According to the study of a defect (r2SCAN+rVV10, against HSE06's band edges), H_{i} in pyrite-type CdSe2 has a mid-gap defect formation energy in the most favourable chemical-potential limit of 1.18 eV.
At the the study of a defect (r2SCAN+rVV10, against HSE06's band edges) level, P on S's site in C6H8O2N2S (P-1) shows a mid-gap defect formation energy in the most favourable chemical-potential limit of 5.14 eV.
At the the study of a defect (r2SCAN+rVV10, against HSE06's band edges, with one trapped carrier's self-interaction removed) level, S_{Cl} in ZnMgGeSeBrCl3 (Pm) shows a mid-gap defect formation energy in the most favourable chemical-potential limit of 0.70 eV.
According to the study of a defect (r2SCAN+rVV10, against HSE06's band edges), interstitial H in Cu2Al2Te3Se (Pmn21) has a mid-gap defect formation energy in the most favourable chemical-potential limit of 1.23 eV.
At the the study of a defect (r2SCAN, against HSE06's band edges) level, Cu_{Zn} in ZnKP (P6_3/mmc) shows a mid-gap defect formation energy in the most favourable chemical-potential limit of 0.22 eV.
According to the study of a defect (r2SCAN, against HSE06's band edges, with one trapped carrier's self-interaction removed), As_{Se} in AlLa3Se6 (Cmc2_1) has a mid-gap defect formation energy in the most favourable chemical-potential limit of 0.92 eV.
According to the study of a defect (r2SCAN, against HSE06's band edges), Ni_{Cu} in Cu2SiTe2Se (Cmc2_1) has a mid-gap defect formation energy in the most favourable chemical-potential limit of 1.01 eV.
According to the study of a defect (r2SCAN+rVV10, against HSE06's band edges), H_{i} in PbCl2-type stannous chloride has a mid-gap defect formation energy in the most favourable chemical-potential limit of 1.56 eV and a formation energy of H_i⁺ at the VBM of -0.40 eV.